Computed values

## cubic Ir (Fm-3m, No. 225), Pt_Ir at the unstable stacking fault along the 1/6[11-2] slip path on (111)
r²SCAN results
remark: not checked against measurements
segregation energy (on the site nearest the fault plane, negative if bound): -0.173 eV
change in the fault energy per 1% of sites (estimated for a dilute random solution): -5.4 mJ/m²

## gas-phase reaction SiH4 → SiH2 + H2
r²SCAN-D4//PBE0-D3(BJ) results
reaction enthalpy at 298 K: 255.1 kJ/mol

## amorphous InGaZnO4 generated with a cooling rate of 270 K/ps, O atom (bonded to 2 In, 1 Ga and 1 Zn at 2.03 to 2.17 Å), quenched structure 1, no defects
LAK on r²SCAN geometries results
remark: such values missed their lab check; a learned potential made the glass
quadrupole coupling C_Q of ¹⁷O: -0.80 MHz

## initially bare RuAl(110), after adsorbing 1.0 H per nm², 1.00 nm² cell
r²SCAN+rVV10 results
remark: from a provisional projection; r2SCAN+rVV10's magnetism here may be an artefact
mean ICOHP of the intact back bonds to Al before the modification (surface Ru bonded to 1 H of the added atoms): -1.94 eV
mean ICOHP of the intact back bonds to Al after the modification (surface Ru bonded to 1 H of the added atoms): -1.84 eV

## coherent epitaxial V film on Cu(110)
rev-vdW-DF2 results
remark: the same calculation in r2SCAN+rVV10 missed its lab check on wetting; a layer relaxed to another structure in this method
energy per atom to add monolayer 3 from the unstrained bulk metal: 0.14 eV

## amorphous Si3N4 with 4.3 NH2 and 4.3 NH per nm², reaction N-H* + Mo(C6H6)2 → N-Mo(C6H6)(C6H6·H)*, 1.16 nm² cell, gas at 10 Pa
transition-state theory on HSE06-D3(BJ)//r²SCAN+rVV10 results
remark: r2SCAN+rVV10 missed its lab check on sticking probabilities; a lower path may exist; a structure isn't fully relaxed; an approximate top, which may be no true saddle; its edge-sharing tetrahedra may be unusually reactive; one patch of a glass that a learned potential made; the product can fall back, so it assumes a further step that takes 1 s; the slab has a lower form
log10 of the net rate per site in s⁻¹, ignoring competing reactions (150 °C): -17.9
log10 of the net rate per site in s⁻¹, ignoring competing reactions (250 °C): -17.2
log10 of the net rate per site in s⁻¹, ignoring competing reactions (350 °C): -16.6
log10 of the net rate per site in s⁻¹, ignoring competing reactions (450 °C): -16.2

## TiI4(ads) + AlH2(ads) → AlH2I(ads) + TiI3(ads) on Al-terminated γ-TiAl(110)
harmonic transition-state theory on RPBE//rev-vdW-DF2 results
remark: a bond is so stretched that an adsorbate may be little more than its pieces; may include the slab's own magnetism; the path may rise further; only an estimate, as no saddle converged
log10 of the backward rate constant in s⁻¹ (300 °C, per site at unit coverages): 0.4

## Pt in place of one Si atom 2.5 Å below the Si-terminated tetragonal WSi2(112) surface
r²SCAN+rVV10 on rescaled rev-vdW-DF2 geometries results
remark: the same calculation in rev-vdW-DF2 missed its lab check on pure metals; metastable, as a structure with a displaced host atom lies over 1 eV lower
substitution energy (Pt taken from solid Pt, Si returned to solid Si): 1.60 eV
segregation energy (from the like site 4.4 Å deep, negative if this site is favored): -0.51 eV

## thermal ALD of Ru on Ru(10-15) from alternating pulses of (η5-C5H5)Ru(CO)2(C2H5) and H2O, doses: 10 Pa for 2 s then 100 Pa for 10 s, with 5 s purges
a mean-field microkinetic model on optB88-vdW//rev-vdW-DF2 (worse than guessing on published processes) results
remark: this model missed its lab check; every site acts as a step edge in the model; the precursor already loosens a ligand as it lands; the model has no sink for the precursor's carbon, so any that stays limits growth; no growth of Ru, with solid C favoured; that may be false, as this functional puts deposition too far uphill
net Ru growth per cycle (100 °C): 0.00 atoms/nm²

## Si monomer on the bare TiN(111) surface with Ti termination
r²SCAN+rVV10 results
remark: not checked against measurements; the program warned about an electronic state; the slab's magnetism may be an artefact
adsorption energy from the free atom (negative if bound): -5.315 eV

## Al adatom on Rh(211)
rev-vdW-DF2 results
shortest bond from adsorbate Al to surface Rh: 2.48 Å

## reaction 2 NiCp2(g) + 3 SiH2Cl2(g) → Ni2Si(s) + 4 CpH(g) + 2 SiCl2(g) + 2 HCl(g)
rev-vdW-DF2 results
remark: this method missed its lab check, putting depositions too far uphill
electronic reaction energy: 0.72 eV
reaction free energy with each gas at 1 bar (200 °C): -1.32 eV
reaction free energy with each gas at 1 bar (300 °C): -1.76 eV
reaction free energy with each gas at 1 bar (400 °C): -2.19 eV